DFT results

* alpha-quartz silicon(IV) oxide (space group #154), Mg$_\text{Si}$, charge -1, spin 1/2, about C1 symmetry, nucleus: O with 1 Si at 1.65 Å and 1 Mg at 2.01 Å, with the most spin: DFT-HSE06 (remark: HSE06, which gave the structure, may spread the hole too far) smallest-magnitude principal value of the ¹⁷O hyperfine tensor 71.1 MHz, ¹⁷O principal hyperfine coupling constant (middle by magnitude) 72.1 MHz, largest-magnitude principal value of the ¹⁷O hyperfine tensor -269 MHz, core correction A$_{1c}$ to the ¹⁷O Fermi-contact hyperfine coupling 94.7 MHz
* an O vacancy holding two H in amorphous InGaZnO4, mean over sites: DFT-r2SCAN (remark: a learned potential made the glass; not checked against measurements; the RPA puts such levels lower in energy; some of its traps are shallow in r2SCAN, and may ionise in a larger cell) (+2/0) defect level below the bottom of the conduction band -0.75 eV, energy of the conduction band minimum relative to the (+2/0) transition level, after any downhill hop at each charge -0.67 eV
* bare Ru(0001), C atom (in C6H18N3Ti; bonded to 3 H and N; C-N 1.46 Å; one of 5 alike) of the adsorbed product of the step Ti(NMe2)4 → Ti(NMe2)3* + NMe2*, coverage 0.99 per nm²: PBEsol ΔSCF on r2SCAN+rVV10 geometries (remark: its lab check passed, but had no case like this; the product may have lower forms) C 1s binding energy (referenced to the Fermi level, calibrated to one measured line) 285.31 eV
* Be-substituted wurtzite ZnO (25% cation-site substitution), (0001) film at +2% biaxial strain, one quasi-random Zn36Be12O48 cell, single domain: DFT-r2SCAN (remark: the same calculation in r2SCAN+rVV10 missed its lab check) piezoelectric strain coefficient d$_{33}$,f of a clamped thin film, normal to the film plane 6.75 pm/V
* a free-standing (001) film of 4 cation layers cut from tetragonal (P42/nmc) HfO2, indexed on a 3.6 × 3.6 × 5.2 Å cell, with 2 × (O replaced by 2 F) on each face per 25 Å² cell: r2SCAN+rVV10 (remark: not checked against measurements; the film left that phase as it relaxed, and what it became depends on the search) surface excess energy per unit area, averaged over the top and bottom surfaces and referenced to the crystal and free HF and H$_2$O at 0 K -1.332 J/m2, total energy referenced to the monoclinic (P21/c) bulk crystal and isolated HF and H$_2$O at T = 0 K -400.8 meV per cation, formation energy of the F-substituted slab from the clean slab and HF with loss of H$_2$O, per O replaced by 2 F (negative if favourable) -2.448 eV, absolute vacuum-level difference between the two surfaces 0.01 eV